Calculated properties

compound, case, method, remark, Bader charge of In (ground state) [e], "Bader charge of In (with the core hole, counting its charge) [e]"
bare InP(110) surface, "surface In atom (bonded to 3 P, and to Ru of the adsorbate; 0.2 Å below the adsorbate-free surface's top heavy atom) beside reacted RuO4 (split into O3Ru (on In and P) and O (on In and P)), coverage 0.68 per nm²", r2SCAN on r2SCAN+rVV10 geometries, other products may be lower, 0.79, 0.88